Within r2SCAN, the Ba-Ir-Ga compound BaIr2Ga5 (space group No. 12) is found to have a DOS near E_F (about ±0.4 eV) of 0.417 states/eV per atom.
An indium-for-palladium substitution (In_Pd) in Co3PdN (cobalt palladium nitride) (space group No. 221) (1 in every 8 substituted) was studied in r2SCAN, where its DOS near E_F (about ±0.4 eV) equals 0.612 states/eV per atom, its electron spin polarization in an energy window around E_F equals -72.28 %, its net spin magnetisation per cell equals 42.77 Bohr magnetons and its maximum local spin moment equals 1.774 Bohr magnetons.
A neutral Pd vacancy (site 1 of 4) in Pd7In3 (space group C2/m) (30-atom cell) was studied in PBEsol (remark: doubtful: it relaxed to a cell whose proportions differ from the given one's by over 8%), where its DOS near E_F (about ±0.4 eV) equals 0.361 states/eV per atom.
ZrCrB (zirconium chromium boride) (space group No. 129) was studied in LDA, where its DOS near E_F (about ±0.4 eV) equals 0.630 states/eV per atom.
Within HSE06, a neutral scandium antisite on the indium site (Sc_In) in Sc-Co-In compound ScCo2In (space group No. 123) (supercell size: 32 atoms) is found to have a DOS near E_F (about ±0.4 eV) of 0.241 states/eV per atom.
An arsenic-for-silver substitution (As_Ag) in alpha′-Ag3In (1 in every 24 substituted) was studied in r2SCAN, where its DOS near E_F (about ±0.4 eV) equals 0.303 states/eV per atom.
Within GFN1-xTB (tight binding), TaW3S2Se6 (space group P-6m2) is found to have a DOS near E_F (about ±0.4 eV) of 0.263 states/eV per atom.
Within r2SCAN, a neutral calcium antisite on the magnesium site (Ca_Mg) in Ba-Ca-Mg-Zn compound BaCaMgZn (space group No. 216) (supercell size: 32 atoms) is found to have a DOS near E_F (about ±0.4 eV) of 0.839 states/eV per atom.
A neutral platinum antisite on the tin site (Pt_Sn) (6-fold site) in Pt-Ag-Sn compound Pt2AgSn4 (space group No. 166) (supercell size: 28 atoms) was studied in PBEsol, where its DOS near E_F (about ±0.4 eV) equals 0.382 states/eV per atom.
A calcium-for-lanthanum substitution (Ca_La) in La-Rh-Ga compound LaRh3Ga2 (space group No. 191) (1 in every 6 substituted) was studied in HSE06, where its DOS near E_F (about ±0.4 eV) equals 0.382 states/eV per atom.
tetragonal GeP was studied in optB88-vdW, where its DOS near E_F (about ±0.4 eV) equals 0.253 states/eV per atom.
CaCu2Si (calcium copper silicide) (space group No. 194) was studied in r2SCAN (remark: doubtful), where its DOS near E_F (about ±0.4 eV) equals 0.310 states/eV per atom.